Calculated properties

[DFT (r2SCAN)] an O vacancy holding one H in amorphous InGaZnO4 of low density (5.53 g/cm³), charge 0, with H bonded to Zn at 1.60 Å, In at 2.01 Å, and 2.81 Å from the nearest O (remark: a learned potential made the glass): Bader charge of H = -0.36 e
[DFT (r2SCAN)] H at an O vacancy site in amorphous In Ga oxide with In and Ga in the atomic ratio 1:1, charge 0, with H bonded to Ga at 1.58 Å, In at 2.29 Å, and 2.75 Å from the nearest O (remark: a learned potential made the glass): Bader charge of H = -0.44 e
[DFT (r2SCAN)] H at an O vacancy site in amorphous In Ga oxide with In and Ga in the atomic ratio 2:1, charge 0, with H bonded to Ga at 1.59 Å, In at 2.16 Å, and 2.31 Å from the nearest O (remark: a learned potential made the glass): Bader charge of H = -0.46 e
[DFT (r2SCAN)] H at an O vacancy site in amorphous Ga Zn oxide with Ga and Zn in the atomic ratio 1:2, charge 0, with H bonded to Ga at 1.55 Å, and 2.65 Å from the nearest O (remark: a learned potential made the glass): Bader charge of H = -0.39 e
[DFT (r2SCAN)] Mo (Im-3m), interstitial H, 108-site supercell: Bader charge of H = -0.53 e, shortest H-Mo distance = 1.84 Å, coordination number of H = 4, relaxation volume = 3.1 Å³, lowest principal value of the elastic dipole tensor = 4.8 eV, middle principal value of the elastic dipole tensor = 5.4 eV
[DFT (r2SCAN)] tantalum nitride (P-62m), H interstitial migration, at the highest saddle for diffusion along [001], H next to 1 N: Bader charge of H = 0.32 e, Bader volume of H = 1.7 Å³
[DFT-PBEsol] cobalt (P6₃/mmc), (0001) cleavage with H occupying interstitial sites on the fracture plane, 19.12 H per nm² or 1 per primitive cell of the plane, neutral cell, cut between atomic planes 1.98 Å apart, with H in the crystal before cleaving: Bader charge of H = -0.25 e, shortest H-Co distance = 1.794 Å, magnetic moment of H = 0.02 μB, expansion normal to the sheet = 0.16 Å
[DFT (r2SCAN)] hydrogen interstitial in a-Ga₂O₃, charge 0, with H bonded to Ga at 1.77 Å, Ga at 1.94 Å, and 1.54 Å from the nearest O (remark: a learned potential made the glass): Bader charge of H = -0.07 e
[DFT (r2SCAN)] H at an O vacancy site in amorphous In Zn oxide with In and Zn in the atomic ratio 1:2, charge 0, with H bonded to Zn at 1.74 Å, Zn at 1.85 Å, In at 2.04 Å, and 2.58 Å from the nearest O (remark: a learned potential made the glass): Bader charge of H = -0.46 e
[DFT (r2SCAN)] gold (Fm-3m), interstitial H atom (Hᵢ), most stable site, H next to 4 Au: Bader charge of H = -0.02 e, Bader volume of H = 2.7 Å³
[DFT (r2SCAN)] O vacancy filled by one H in amorphous In-Ga-Zn oxide, In:Ga:Zn atomic ratio 1:4:1, charge 0, with H bonded to Ga at 1.57 Å, and 2.48 Å from the nearest O (remark: a learned potential made the glass): Bader charge of H = -0.41 e
[DFT (r2SCAN)] Ge (Fd-3m), cleavage through a sheet of interstitial H in the (111) plane, 3.58 H per nm² or 1 per 2 primitive cells of the plane, neutral cell, cut between atomic planes 2.46 Å apart, with H on the relaxed surface after cleaving: Bader charge of H = -0.30 e, shortest H-Ge distance = 1.542 Å, height of H above the outermost host atom = 1.49 Å, magnetic moment of H = 0.00 μB
[DFT (r2SCAN)] W (Pm-3n), H trapped at a vacancy, the lowest of the inequivalent W sites, H next to 4 W: Bader charge of H = -0.39 e, Bader volume of H = 4.7 Å³
[DFT (r2SCAN)] an O vacancy holding one H in amorphous In-Ga-Zn oxide (In:Ga:Zn = 5:1:6), charge 0, with H bonded to Zn at 1.59 Å, Zn at 1.70 Å, and 2.48 Å from the nearest O (remark: a learned potential made the glass): Bader charge of H = -0.40 e
[DFT (r2SCAN)] O vacancy filled by one H in amorphous In-Ga-Zn oxide, In:Ga:Zn atomic ratio 3:2:1, charge 0, with H bonded to Ga at 1.64 Å, Zn at 1.68 Å, and 2.43 Å from the nearest O (remark: a learned potential made the glass): Bader charge of H = -0.48 e
[DFT (r2SCAN)] H at an O vacancy site in amorphous Ga Zn oxide with Ga and Zn in the atomic ratio 2:1, charge 0, with H bonded to Ga at 1.69 Å, Ga at 1.74 Å, and 2.60 Å from the nearest O (remark: a learned potential made the glass): Bader charge of H = -0.47 e